Computed values

At the HISS+SOC level, δ-Bi2Pt (remark: doubtful) shows a density of states within about 0.2 eV of the Fermi level of 0.322 states/eV per atom.

According to DFT-PBEsol, PdFe2Ti3(1 1 0) (space group P4/mmm) (6.1 Å thick film) has a density of states within about 0.2 eV of the Fermi level of 0.934 states/eV per atom.

According to vdW-DF, MnFe3PtPd (space group Pmm2) has a density of states within about 0.2 eV of the Fermi level of 0.782 states/eV per atom, a spin polarisation near the Fermi level of -51.03 % and a largest spin moment on one atom of 3.408 μB.

According to r2SCAN+SOC, Al4Cr(1 0 1) (space group I4/m) (12.1 Å thick film) has a density of states within about 0.2 eV of the Fermi level of 0.489 states/eV per atom, a largest spin moment on one atom of 3.132 μB and a largest orbital moment on one atom, in size of 0.009 μB.

At the DFT-r2SCAN level, a (110) thin film of Pd5Sc4Ca (≈9-Å-thick layer with the outermost Ca substituted by Sr, indices in the ordered crystal's lattice basis) shows a density of states within about 0.2 eV of the Fermi level of 0.600 states/eV per atom.

According to DFT (LDA), the (311) surface of Cu3Ge (space group Pm-3m) (5.5 Å film) has a density of states within about 0.2 eV of the Fermi level of 0.322 states/eV per atom.

According to BEEF-vdW, AuMg2Sr (space group Cmcm) has a density of states within about 0.2 eV of the Fermi level of 0.544 states/eV per atom.

According to optB88-vdW, Ti4IrRh (space group P4/mmm) has a density of states within about 0.2 eV of the Fermi level of 0.437 states/eV per atom.

At the DFT-PBEsol level, a (10-10) film of GdPdAl (about 12 Å thick, with Lu for the outermost Gd) shows a density of states within about 0.2 eV of the Fermi level of 0.736 states/eV per atom, a spin polarisation near the Fermi level of 2.33 % and a largest spin moment on one atom of 6.999 μB.

At the DFT-HSE06 level, Sn4CaSe6(1 0 0) (space group Cmm2) (8.7 Å thick film) shows a density of states within about 0.2 eV of the Fermi level of 0.283 states/eV per atom.

At the BEEF-vdW level, the (11-20) surface of Ag5Cu2 (space group R-3m) (7.0 Å film) (remark: doubtful) shows a density of states within about 0.2 eV of the Fermi level of 0.325 states/eV per atom.

At the DFT (LDA) level, Fe5Ir (space group Cmmm) shows a density of states within about 0.2 eV of the Fermi level of 1.088 states/eV per atom, a spin polarisation near the Fermi level of 16.37 % and a largest spin moment on one atom of 2.360 μB.